formula	theory	remark	result
surface reaction CH<sub>2</sub>C(CH<sub>2</sub>)CH<sub>2</sub>O(ads) + O(ads) → CH<sub>2</sub>C(CH<sub>2</sub>)CHO(ads) + OH(ads) on Ru(10-11)	harmonic transition-state theory on optB88-vdW//rev-vdW-DF2	the same calculation in rev-vdW-DF2 missed its lab check on barriers	lg(k<sub>f</sub>/s⁻¹) at 200 °C, site-normalised, unit coverages -2.1; lg(k<sub>f</sub>/s⁻¹) at 300 °C, site-normalised, unit coverages 0.5; lg(k<sub>f</sub>/s⁻¹) at 400 °C, site-normalised, unit coverages 2.4; log10 of the backward rate constant in site⁻¹ s⁻¹ at 300 °C and unit coverages 0.2
surface reaction CH<sub>2</sub>CO(ads) + O(ads) → CHCO(ads) + OH(ads) on Ir(111)	harmonic transition-state theory on rev-vdW-DF2	this method missed its lab check on barriers	lg(k<sub>f</sub>/s⁻¹) at 200 °C, site-normalised, unit coverages 2.2; lg(k<sub>f</sub>/s⁻¹) at 300 °C, site-normalised, unit coverages 4.2; lg(k<sub>f</sub>/s⁻¹) at 400 °C, site-normalised, unit coverages 5.7; log10 of the backward rate constant in site⁻¹ s⁻¹ at 300 °C and unit coverages 3.5
reaction Mo(CH3NCH2)(N(CH3)2)* → Mo(N(CH3)2)* + CH3NCH2* on Mo(111)	harmonic transition-state theory on optB88-vdW//rev-vdW-DF2	the same calculation in rev-vdW-DF2 missed its lab check on barriers	log₁₀ of the forward rate constant k<sub>f</sub> (s⁻¹) at 200 °C 7.3; log₁₀ of the forward rate constant k<sub>f</sub> (s⁻¹) at 300 °C 8.4; log₁₀ of the forward rate constant k<sub>f</sub> (s⁻¹) at 400 °C 9.2; log10 of the backward rate constant in site⁻¹ s⁻¹ at 300 °C and unit coverages 7.5
reaction Ni(CH2CHCH2)(Cp)* → Ni(Cp)* + CH2CHCH2* on Al/Ni-terminated NiAl(110)	harmonic transition-state theory on rev-vdW-DF2	this method missed its lab check on barriers; DFT didn't follow the whole path	log₁₀ of the forward rate constant k<sub>f</sub> (s⁻¹) at 200 °C -0.5; log₁₀ of the forward rate constant k<sub>f</sub> (s⁻¹) at 300 °C 1.6; log₁₀ of the forward rate constant k<sub>f</sub> (s⁻¹) at 400 °C 3.1; log10 of the backward rate constant in site⁻¹ s⁻¹ at 300 °C and unit coverages -9.5; log10 γ at 300 °C, γ = reaction probability per gas-surface collision -10.1
Langmuir–Hinshelwood step cyclo[CCH(O)CH<sub>2</sub>CH<sub>2</sub>CCHCHCH](a) + O(a) → cyclo[C(O)CCHCHCHCCH<sub>2</sub>CH<sub>2</sub>](a) + OH(a) over Rh(211)	harmonic transition-state theory on rev-vdW-DF2	this method missed its lab check on barriers	lg(k<sub>f</sub>/s⁻¹) at 200 °C, site-normalised, unit coverages 1.6; lg(k<sub>f</sub>/s⁻¹) at 300 °C, site-normalised, unit coverages 3.6; lg(k<sub>f</sub>/s⁻¹) at 400 °C, site-normalised, unit coverages 5.0; log10 of the backward rate constant in site⁻¹ s⁻¹ at 300 °C and unit coverages -0.4